DFT results

Crystal; Space group; experiment; Method; Bulk modulus [GPa]
cubic ZrP2O7; Pa-3; bulk modulus 39 GPa; r²SCAN; 138
CaCuBi; P63/mmc; -; r2SCAN+rVV10; 48